DFT results

| crystal | method | remark | specific mass [g/cm³] |
|---|---|---|---|
| a-GeAsTeS (atomic ratio Ge:As:Te:S = 24:30:26:20) | r²SCAN+rVV10 | a learned potential made the glass | 4.56 |
| a-Ge2As3Te5 | r²SCAN+rVV10 | a learned potential made the glass | 5.28 |